Calculated properties

| formula | space group | case | functional | remark | result |
|---|---|---|---|---|---|
| B4 ZnO | - | pair made of the H interstitial and In incorporated on the Zn sublattice, total magnetization (μB): 1 for q = +1, 0 for q = 0, metastable minimum for q = +1 | DD-r2SCAN | one charge is never the lowest (negative U); the pair isn't bound at some charges | generalized coordinate change ΔQ, charge states +1/0 2.74 amu^½ Å; ΔR$_{max}$ between charge states +1 and 0 0.29 Å |
| the reaction 5 MoO2Cl2(g) + 18 SiH3N(CH3)2(g) → Mo5Si3(s) + 18 HN(CH3)2(g) + 5 SiCl2(g) + 10 SiO(g) + 18 H2(g) | - | - | CCSD(T) with measured sublimation enthalpies and rev-vdW-DF2's formation energy of the solid | - | Δ$_{r}$H(298 K) 11.44 eV |
| (2×1)-reconstructed Si(100) surface with one Si–NH$_{2}$ and one Si–H per dimer, all Si–NH$_{2}$ on the same side of the row | - | surface Si atom (bonded to H and 2 Si, and to C of the adsorbate; 1.6 Å below the adsorbate-free surface's top heavy atom) beside reacted hexafluoroacetylacetone (enol) (inserted into a surface Si-Si bond), θ = 0.85 nm⁻² | r2SCAN+rVV10 | other products may be lower | d(Si–H) 1.50 Å; shortest Si–Si bond length 2.35 Å; d$_{max}$(Si–Si) 2.36 Å; d(Si–C_ads) 1.97 Å |
| monoclinic (P21/c) Hf$_{0.5}$Zr$_{0.5}$O$_{2}$ with Al on 6.25% of cation sites and H on 3.12% of anion sites | - | unstressed, disorder represented by a single Hf$_{15}$Zr$_{15}$Al$_{2}$O$_{62}$H$_{2}$ quasirandom cell | r2SCAN+rVV10 | - | average QTAIM atomic charge of Al 2.59 e; average QTAIM atomic charge of Hf 2.71 e; average QTAIM atomic charge of Zr 2.68 e; average QTAIM atomic charge of O -1.37 e; average QTAIM atomic charge of H -0.60 e |
| CH$_{3}$NCH* → CH$_{3}$N* + CH* on Al-terminated Ni$_{2}$Al$_{3}$(10-11) | - | - | harmonic transition-state theory on r2SCAN+rVV10//rev-vdW-DF2 | the same calculation in rev-vdW-DF2 missed its lab check on barriers | base-10 logarithm of the forward reaction rate constant in s⁻¹ at 200 °C -2.5; base-10 logarithm of the forward reaction rate constant in s⁻¹ at 300 °C 0.4; base-10 logarithm of the forward reaction rate constant in s⁻¹ at 400 °C 2.5; log10 of the reverse rate constant in s⁻¹ at 300 °C, per site at unit coverages -12.0 |
| amorphous In-Ga-Zn oxide (In:Ga:Zn = 1:3:6) | - | O atom (neighbours Ga at 1.87 Å (which has 4 O), Zn at 1.96 Å (4 O), Zn at 2.03 Å (4 O), Zn at 2.04 Å (4 O)), defect-free, quenched sample 7, 1 eV broadening, energy scale calibrated to ZnO's measured peak | r2SCAN with half a core hole | such values missed their lab check; a learned potential made the glass | E$_{onset}$ (O K-edge, σ = 0.25 Mb) 532.40 eV; centroid energy of the O K-edge absorption spectrum between 528 and 548 eV 539.29 eV; O K-edge XANES peak energy (peak 1 of 3) 537.5 eV; O K-edge NEXAFS peak energy (2nd peak out of 3) 543.8 eV; O K-edge XAS peak energy E$_{peak}$ (3rd of 3) 547.1 eV |
| an O vacancy in amorphous In-Sn-Zn oxide (In:Sn:Zn = 3:1:2) | - | mean over 3 sites with 3 In + 1 Zn around the O site, Fermi level at the conduction band minimum, against ½O2 | hybrid DFT (HSE06) | a learned potential made the glass; not checked against measurements | ΔE$_{f}$ (charge +2) 2.42 eV |
| amorphous InGaZnO_x (In/Ga/Zn molar ratio 1/2/1) | - | O atom (neighbours Zn at 1.99 Å (which has 4 O), Zn at 2.02 Å (5 O), In at 2.09 Å (5 O), In at 2.11 Å (6 O); 2.61 Å from the defect) at an O vacancy holding one H (charge +1; as H on metal; the missing O was bonded to 1 In and 2 Ga; nearest metals Ga at 1.6 Å, Ga at 2.8 Å, In at 2.8 Å, In at 2.9 Å and Zn at 3.2 Å) | HSE06 ΔSCF on r2SCAN geometries | not checked against measurements; a learned potential made the glass; without the cell's charged background, about 0.2 eV higher per unit of positive charge | O 1s BE shift vs. mean O BE of the defect-free film -0.40 eV |
| amorphous InGaZnO_x (In/Ga/Zn molar ratio 1/4/1) | - | O atom (bonded to 1 In, 1 Ga and 1 Zn at 1.86 to 2.11 Å), defect-free, melt-quenched sample 8 | DFT (r2SCAN) | such values missed their lab check; a learned potential made the glass | ¹⁷O quadrupolar coupling constant C_Q 4.15 MHz; asymmetry parameter of the nuclear quadrupole interaction 0.33 |
| gaseous Sc(SH) | - | name: (sulfanyl)scandium | binary-encounter-Bethe (BEB) theory on G0W0 levels//ωB97X-D3(BJ) | not checked against measurements; a ground state's spin is unsure; spin-contaminated | σ$_{max}$ (total electron-impact ionization) 10.1 Å²; electron energy E$_{max}$ at peak ionization cross section 54 eV |
| diamond-cubic Ge | No. 227 | pair made of substitutional Al and substitutional Al, total magnetization (μB): 0 for q = 0, 1 for q = -1 | hybrid DFT (HSE06) | the pair isn't bound at some charges; one charge would lose its carrier to a band; such energies were too low in their lab check | vertical transition energy for radiative electron capture, initial charge state 0 0.70 eV; vertical photoionisation energy for hole release from charge state 0 0.09 eV |
| pristine CoSi$_{2}$(111) terminated by a complete Si–Co–Si triple layer | - | surface Co atom (bonded to 7 Si, and to N of the adsorbate; 0.4 Å below the adsorbate-free surface's top heavy atom) beside intact adsorbed benzotriazole, θ = 0.91 nm⁻² | RPBE ΔSCF on r2SCAN+rVV10 geometries | its lab check passed, but had no case like this; its calibration, in a metal, may not carry over | Co 2p3/2 BE (vs. E$_{F}$, one-point calibration to experiment) 778.65 eV |
| reaction NiCp(NO)* → Ni(Cp)* + NO* on Si-terminated NiSi2(111) precovered with 5.2 I per nm² | - | simulation cell of 1.15 nm² in the surface plane | RPBE//rev-vdW-DF2 | - | energy of the activated complex relative to the reactant in the gas phase 1.77 eV |
| α-cristobalite SiO2(101) with 4.9 single silanols per nm² | - | reaction O-GaEt2* + H → O-GaEt(CH2CH2)* + H2 (hydrogen abstraction by a radical; following O-H* + GaEt3 → O-GaEt2* + C2H6; the grafted Ga is bonded to one O and one OH of the surface), 1.63 nm² cell | RPBE//r2SCAN+rVV10 | not checked against measurements; no other adsorption site was searched | reactant E$_{ad}$ (negative for exothermic adsorption) 0.09 eV |
| amorphous InGaZnO_x (In/Ga/Zn molar ratio 4/1/1) | - | O atom (bonded to 4 In; 3.06 Å from the defect) at an O vacancy holding one H (charge -1; as H on metal; the missing O was bonded to 4 In; nearest metals In at 1.6 Å, In at 2.0 Å, In at 2.3 Å, In at 2.7 Å and In at 3.8 Å) | DFT (r2SCAN) | such values missed their lab check; a learned potential made the glass; it may ionize in a larger cell; metals trap two of the electrons, and in HSE06 such forms are almost never as stable as charge +1 | ¹⁷O quadrupolar coupling constant C_Q 2.02 MHz; asymmetry parameter of the nuclear quadrupole interaction 0.86 |
| hexagonal Pd$_{2}$Si | No. 189 | migration of the In interstitial | DFT (r2SCAN) | not checked against measurements | migration energy along [001] 2.83 eV; highest saddle-point energy along the In diffusion path relative to bulk In 3.24 eV |
| activated complex through which HfH$_{3}$F and SiH$_{4}$ exchange ligands in the gas phase to form HfH$_{4}$ and SiH$_{3}$F | - | singlet pathway | ωB97X-D3(BJ) | - | Si···F separation in the nascent bond 1.81 Å; Mayer bond order of the forming Si-F bond 0.59 |
| diamond (C) | - | pair made of substitutional N and substitutional Ge, Cs geometry, charge q = 0 | HSE06 at r2SCAN's lattice | - | average distance between the defect N atom and 2 neighboring C atoms 1.424 Å |
| Ru(0001) with hcp-site O at one-quarter-monolayer coverage in a (2×2) arrangement | - | band of the rock of CH3 bonded to three Ru (the lower in wavenumber of 2 such; one mode per cell) at the reacting site after the step AlMe3 → AlMe2* + Me*, lateral cell size 1.0 nm² | DFT (PBEsol) | not checked against measurements; the product may have lower forms | infrared band strength per cell for out-of-plane polarisation 0.1 km/mol |
| amorphous HfO2 on amorphous Al2O3 | - | Hf atom (bonded to 5 O at 1.89 to 2.37 Å; 1.7 Å from the defect's centre; 0.5 Å into the amorphous HfO2 from the interface) at an O vacancy (charge 0; 0.5 Å into the amorphous HfO2 from the interface) in a stack | HSE06 ΔSCF | atoms' shifts narrowly missed their lab check; one small model of the interface; the frozen core made Hf's shifts 21% too large in test molecules | Hf 4f core-level shift relative to the same atom in the defect-free structure -1.05 eV |
| cubic BN | - | B interstitial, total magnetization (μB): 1 for q = +2, 0 for q = +1 | HISS | one charge is never the lowest (negative U); such values missed their lab check | relaxation energy in charge state +2, from the equilibrium geometry of charge state +1 1.27 eV; relaxation energy in charge state +1, from the equilibrium geometry of charge state +2 3.09 eV |
| Si-Br bond cleavage in Si(SiH$_{3}$)$_{3}$-Br (cluster model of halogen-etched Si) by aqueous HF$_{2}$⁻ | - | 3 additional explicit water molecules, 1 M etchant, associative mechanism | r2SCAN-D4/SMD//B3LYP-D4 | this method missed its lab check; no saddle was found, so a constrained structure stands in for it | activation free energy from the separated reactants to the first transition state (Si–F bond formation) at 25 °C 21.7 kJ mol⁻¹; Gibbs free energy of TS2 (Si–Br bond cleavage) relative to the separated reactants at 25 °C -14.7 kJ mol⁻¹ |
| hexagonal CdSe | No. 186 | In substituting for Cd at the I2 intrinsic stacking fault on (0001), charge state +1, relative to its bulk site on the lower-energy side of the polar fault | PBEsol on rescaled r2SCAN geometries (VASP) | not checked against measurements; uncertain by about 0.01 eV from the potential step across the fault | E$_{site}$ at d = 0.4 Å from the fault center (cation-face side, cubic layer) 0.025 eV; relative defect energy ΔE at a cubic (k) site 3.1 Å from the fault mid-plane towards the anion-polar face 0.005 eV |
| short-circuited capacitor of tetragonal P4mm PbTiO$_{3}$ (001) between a SrO-terminated SrRuO$_{3}$(001) bottom electrode and a Pt(001) top electrode | - | 17 cation planes thick, ending in TiO2, cubic perovskite SrRuO3 and fcc Pt strained to fit the film, abrupt single-domain model, polarized away from the top interface, at the interface that the polarization points away from | r2SCAN+rVV10 | not checked against measurements | density of atomic contacts across the interface between film-side O and electrode-side Pt 13.3 per nm²; minimum distance between O in the film and Pt in the electrode 2.09 Å; average length of interfacial contacts between O atoms of the film and Pt atoms of the electrode 2.09 Å; density of atomic contacts across the interface between film-side Ti and electrode-side Pt 26.6 per nm²; minimum distance between Ti in the film and Pt in the electrode 3.02 Å; average length of interfacial contacts between Ti atoms of the film and Pt atoms of the electrode 3.02 Å |